Calculated properties

CuMnAsO6 (P-31c, trigonal) was studied in r²SCAN+U, where its magnetic polarization J equals 0.14 T and its spin polarization at EF equals 100 %.

Pb2ReF8 (P-1, triclinic) was studied in r²SCAN+rVV10, where its distance to the convex hull equals 0.0 meV atom⁻¹, its cohesive energy (E_coh) equals 4.44 eV/atom, its D_calc equals 8.07 g/cm^3 and its formation enthalpy with spin-orbit coupling equals -2.433 eV/atom.

Pt2CoAl (I4/mmm, tetragonal) was studied in DFT (r2SCAN), where its main component Vzz of the EFG tensor at Co equals -1.73 ×10²¹ V/m², its EFG asymmetry parameter η at the Co site equals 0.00, its magnitude of e²qQ/h at the Co site equals 17.6 MHz, its position of the highest-frequency peak in the cobalt NQR spectrum equals 3.77 MHz, its main component Vzz of the EFG tensor at Al equals -0.51 ×10²¹ V/m² and its EFG asymmetry parameter η at the Al site equals 0.00.

Ca3Au4Sb2 (C2/m) was studied in DFT (r2SCAN), where its CIELAB lightness L* equals 79, its CIE 1976 a* coordinate equals -3, its b* (CIELAB color) equals 1 and its CIE 1976 a,b chroma equals 3.

Within r²SCAN+rVV10, Tl2AgICl4 (P2/m, monoclinic) is found to have a centroid of the occupied I 5p PDOS (E_VBM = 0) of -1.99 eV, a n(Cl 3p) per atom summed over filled states of 5.4 and a centroid of the occupied Cl 3p PDOS (E_VBM = 0) of -2.32 eV.

Within DFT (r2SCAN), CaNiRuGe2 (I-4m2, tetragonal) is found to have a minimum nickel–germanium bond distance d_min of 2.40 Å, a minimum ruthenium–germanium bond distance d_min of 2.40 Å and a minimum calcium–germanium bond distance d_min of 3.15 Å.

Within r²SCAN+U, Rb4KPu3O12 (I4/m) is found to have a net magnetization of 0.25 μB per atom.

Sc4NiRh2Pt (R-3m, rhombohedral) was studied in DFT (r2SCAN), where its Fermi-level density of states g(EF) in the presence of SOC equals 0.47 per eV per atom and its cohesive energy including spin-orbit coupling equals 5.49 eV/atom.